Calculated properties

Formula, Symmetry, System, Method, Remark, Result, measured
Ni2HfGe2(100) slab, #139, 7.6 Å thick, r2SCAN+rVV10, -, surface energy 2.24 J/m2, -
Co, P6/mmm, "(10-10) surface, 11.2 Å film", MACE-MPA-0 (machine-learned potential), -, surface energy 2.15 J/m2, "Co (Fm-3m): mean surface energy 2.282 J/m² (high temperature, near melting point)"
barium silicide, #212, "substitutional In impurity at the Si site (In_Si), 1-in-16 replacement", hybrid DFT (HSE06), doubtful, substitution energy 0.39 eV, -
ordered Cd0.8Hg0.2S0.6Se0.4(010) slab, #44, 10.5 Å thick, TM, doubtful: it includes the strain energy of another functional's geometry, surface energy 0.38 J/m2, -
LuMnRuSi2, #119, -, DFT (r2SCAN), -, magnetic moment 0.56 μB/atom, -
Ge6SSe2Te3, #1, "neutral Se-on-Ge antisite defect (Se_Ge) (next to 1 S, 4 Se and 1 Te), 24-atom simulation cell", DFT (LDA), -, theoretical gap between filled and empty levels 0.000 eV, -
Ca2CdAsBi(010) slab, #36, 8.1 Å thick, hybrid DFT (HSE06), -, ionization potential 3.26 eV, -
YRu2Zn2C, #123, "neutral H interstitial (H_i), relative to the pure elements, supercell of 24 atoms", optB88-vdW, doubtful: it includes the strain energy of another functional's geometry, formation energy -0.05 eV, -
Hf3VC2As2, #156, "neutral Hf vacancy (Vac_Hf) (site 3 of 3), 32-atom simulation cell", DFT (PBEsol), -, density of states within about 0.4 eV of the Fermi level 0.462 states/eV per atom, -
ordered Hg0.75Zn0.25Se0.25Te0.75, #160, "substitutional Sb impurity at the Te site (Sb_Te) (next to 4 Hg), 1-in-12 replacement", revPBE0, doubtful, net spin moment of the cell 0.001 μB; largest spin moment on one atom 0.001 μB, -
ordered MgS0.25Te0.75, #8, -, DFT (r2SCAN), -, volume 30.7 Å³/atom, -
ordered Ge0.2Si0.8O2, #22, "neutral O vacancy (V_O) (site 1 of 3), 30-atom simulation cell", hybrid DFT (HSE06), -, theoretical widest gap near the Fermi level 5.679 eV; theoretical gap between filled and empty levels 5.679 eV, -